Computed values

Within r²SCAN+rVV10, a polar Pca2_1 ZrO₂(001) slab between the (110) faces of two iridium electrodes shorted together (8 cation planes thick, fcc Ir strained to fit the film, abrupt single-domain model, polarization counted from cubic fluorite, polarized from bottom to top, with one O moved from the film's outermost layer into the electrode at the bottom interface, one per 80 Å², neutral cell, planes counted from the interface that the polarization points away from) (remark: not checked against measurements) is found to have a density of states at the Fermi level in cation plane 7 of 0.0046 per eV per cation and a density of states at the Fermi level in cation plane 8 of 0.086 per eV per cation.

Within r²SCAN+rVV10, a ferroelectric Pca2_1 Hf₀.₅Zr₀.₅O₂(001) film sandwiched between Ta-terminated TaN(111) electrodes under short-circuit conditions (8 cation planes thick, ordered alloy, rock-salt TaN strained to fit the film, abrupt single-domain model, polarization counted from cubic fluorite, polarized from bottom to top, with one O moved from the film's outermost layer into the electrode at the top interface, one per 79 Å², neutral cell, planes counted from the interface that the polarization points away from) (remark: not checked against measurements; an electrode reconstructed; the defect may be spread over several sites) is found to have a density of states at the Fermi level in cation plane 7 of 0.0087 per eV per cation.

a polar Pca2_1 Hf₀.₅Zr₀.₅O₂(001) slab between the (110) faces of two molybdenum electrodes shorted together (8 cation planes thick, ordered alloy, bcc Mo strained to fit the film, abrupt single-domain model, polarization counted from cubic fluorite, with Mo in place of all the outermost cations and 1 O added for each outermost cation at its top interface, polarized toward the top interface, planes counted from the interface that the polarization points away from) was studied in r²SCAN+rVV10 (remark: not checked against measurements), where its density of states at the Fermi level in cation plane 7 equals 0.024 per eV per cation and its density of states at the Fermi level in cation plane 8 equals 1.0 per eV per cation.

a short-circuited TiN(111)/Al₀.₆₇Sc₀.₃₃N(0001)/TiN(111) capacitor with a wurtzite film and Ti-terminated electrodes (8 cation planes thick, ordered alloy with zigzag chains of the rarer cation, rock-salt TiN strained to fit the film, abrupt single-domain model, with Pt in place of the metal of the electrode's first plane at its top interface, polarized toward the top interface, planes counted from the interface that the polarization points away from) was studied in r²SCAN+rVV10 (remark: not checked against measurements; the electrode is strained by up to 5.6%; an electrode reconstructed), where its density of states at the Fermi level in cation plane 7 equals 0.0037 per eV per cation and its density of states at the Fermi level in cation plane 8 equals 0.011 per eV per cation.

Within r²SCAN+rVV10, a shorted capacitor of polar (Pca21) HfO2 (001) between Co-ended CoSi2(001) electrodes (8 cation planes thick, fluorite-type CoSi2 strained to fit the film, abrupt single-domain model, polarization counted from cubic fluorite, polarized from bottom to top, with one O moved from the film's outermost layer into the electrode at the top interface, one per 52 Å², neutral cell, planes counted from the interface that the polarization points away from) (remark: not checked against measurements; the electrode is strained by up to 5.6%) is found to have a density of states at the Fermi level in cation plane 7 of 0.014 per eV per cation and a density of states at the Fermi level in cation plane 8 of 0.15 per eV per cation.

Within r²SCAN+rVV10, a shorted capacitor of polar (Pca21) Hf0.5Zr0.5O2 (001) between W(110) electrodes (8 cation planes thick, ordered alloy, bcc W strained to fit the film, abrupt single-domain model, polarization counted from cubic fluorite, with Ta in place of the metal of the electrode's first plane at its top interface, polarized toward the top interface, planes counted from the interface that the polarization points away from) (remark: not checked against measurements) is found to have a density of states at the Fermi level in cation plane 7 of 0.017 per eV per cation and a density of states at the Fermi level in cation plane 8 of 0.28 per eV per cation.

a ferroelectric Pca2_1 Hf₀.₅Zr₀.₅O₂(001) film sandwiched between Ti-terminated TiN(111) electrodes under short-circuit conditions (8 cation planes thick, ordered alloy, rock-salt TiN strained to fit the film, abrupt single-domain model, polarization counted from cubic fluorite, with W in place of all the outermost cations and 1 O added for each outermost cation at its top interface, polarized away from the top interface, planes counted from the interface that the polarization points away from) was studied in r²SCAN+rVV10 (remark: not checked against measurements; the film became distorted at an interface), where its density of states at the Fermi level in cation plane 7 equals 0.035 per eV per cation and its density of states at the Fermi level in cation plane 8 equals 0.31 per eV per cation.

a shorted capacitor of wurtzite Ga0.67Sc0.33N (0001) between N-ended VN(111) electrodes (8 cation planes thick, ordered alloy with zigzag chains of the rarer cation, rock-salt VN strained to fit the film, abrupt single-domain model, planes counted from the interface that the polarization points away from) was studied in r²SCAN+rVV10 (remark: not checked against measurements; an electrode reconstructed), where its density of states at the Fermi level in cation plane 7 equals 0.0027 per eV per cation and its density of states at the Fermi level in cation plane 8 equals 0.015 per eV per cation.

Within r²SCAN+rVV10, a shorted capacitor of wurtzite Al0.75Y0.25N (0001) between N-ended ZrN(111) electrodes (8 cation planes thick, ordered alloy with zigzag chains of the rarer cation, rock-salt ZrN strained to fit the film, single domain, planes counted from the interface that the polarization points away from) (remark: not checked against measurements; an electrode reconstructed; an interface reacted) is found to have a density of states at the Fermi level in cation plane 7 of 0.00085 per eV per cation and a density of states at the Fermi level in cation plane 8 of 0.0055 per eV per cation.

a short-circuited capacitor of tetragonal P4mm PbZr₀.₅Ti₀.₅O₃(001) with TiC(001) electrodes (17 cation planes thick, ending in PbO, ordered alloy, rock-salt TiC strained to fit the film, abrupt single-domain model, planes counted from the interface that the polarization points away from) was studied in r²SCAN+rVV10 (remark: not checked against measurements; the electrode is strained by up to 7.7%), where its density of states at the Fermi level in cation plane 7 equals 3.7e-07 per eV per cation, its density of states at the Fermi level in cation plane 8 equals 1.6e-07 per eV per cation, its density of states at the Fermi level in cation plane 9 equals 1.5e-06 per eV per cation, its density of states at the Fermi level in cation plane 10 equals 2.3e-06 per eV per cation, its density of states at the Fermi level in cation plane 11 equals 2.4e-05 per eV per cation and its density of states at the Fermi level in cation plane 12 equals 0.00012 per eV per cation.

Within r²SCAN+rVV10, a polar Pca2_1 ZrO₂(001) slab between the (110) faces of two molybdenum electrodes shorted together (8 cation planes thick, bcc Mo strained to fit the film, abrupt single-domain model, polarization counted from cubic fluorite, with 1/2 O removed and 1/2 F added for each outermost cation at its top interface, polarized toward the top interface, planes counted from the interface that the polarization points away from) (remark: not checked against measurements) is found to have a density of states at the Fermi level in cation plane 7 of 0.0079 per eV per cation and a density of states at the Fermi level in cation plane 8 of 0.19 per eV per cation.